DFT results

## CuSn2 (100) in Pnma, No. 62, film 10.7 angstroms in thickness
PET-OMAD-S (machine-learned potential) results
surface energy σ: 0.63 J m-2

## Y4Sc3 (101) in I4/mmm, No. 139, film 3.4 angstroms in thickness
HSE06 results
remark: doubtful: it includes the strain energy of another functional's geometry
surface energy σ: 1.14 J m-2

## MgIrAgIn (110) in F-43m, No. 216, film 6.8 angstroms in thickness
r2SCAN+SOC results
remark: doubtful: it includes the strain energy of another functional's geometry
surface energy σ: 1.10 J m-2

## silver(II,III) oxide (010) in P2_1/c, No. 14, film 9.2 angstroms in thickness
r²SCAN results
surface energy σ: 1.14 J m-2

## Mo4Cr (110) in I4/m, No. 87, film 14.6 angstroms in thickness
HISS results
remark: doubtful: it includes the strain energy of another functional's geometry
surface energy σ: 3.85 J m-2

## Ta3TiC4 (100) in I4/mmm, No. 139, film 11.0 angstroms in thickness
PET-OMAD-S (machine-learned potential) results
surface energy σ: 1.72 J m-2

## Au5Ag2 in C2/c, (100) surface, 12.8 Å film
EAM (force field) results
surface energy σ: 1.35 J m-2

## Y3Sc2 (001) in C2/c, No. 15, film 8.3 angstroms in thickness
PBEsol results
surface energy σ: 1.31 J m-2

## Rb2MgCdF6 in Fm-3m, (110) surface, 11.9 Å film
HSE06 results
surface energy σ: 0.78 J m-2

## Zr2Ni7 (001) in C2/m, No. 12, film 17.9 angstroms in thickness
MACE-MPA-0 (machine-learned potential) results
surface energy σ: 2.16 J m-2

## SrCoNiP2 (100) in I-4m2, No. 119, film 7.6 angstroms in thickness
LDA results
remark: doubtful: it includes the strain energy of another functional's geometry
surface energy σ: 1.20 J m-2

## Zr2NbAg (110) in P4/mmm, No. 123, film 9.6 angstroms in thickness
HSE06 results
remark: doubtful: it includes the strain energy of another functional's geometry
surface energy σ: 1.76 J m-2

## Pd4Au5 in I4/mmm, (100) surface, 4.3 Å film
HSE03 results
remark: doubtful: it includes the strain energy of another functional's geometry
surface energy σ: 1.36 J m-2

## Si3C in Cmcm, (001) surface, 5.0 Å film
PBEsol results
surface energy σ: 1.56 J m-2

## CrRh5 (010) in Cmmm, No. 65, film 11.2 angstroms in thickness
SevenNet-l3i5 (machine-learned potential) results
surface energy σ: 2.05 J m-2

## Hf4VN4 (100) in I4/m, No. 87, film 13.8 angstroms in thickness
HSE06 results
remark: doubtful: it includes the strain energy of another functional's geometry
surface energy σ: 2.04 J m-2